Calculated properties

Task: estimate the ωB97X-D3(BJ) result for gaseous BMe(NEtMe) (name: (ethylmethylamido)(methyl)boron).
Answer: B–C distance (center to ligand) 1.574 Å, R_B–N 1.385 Å and carbon–boron–nitrogen angle 128 deg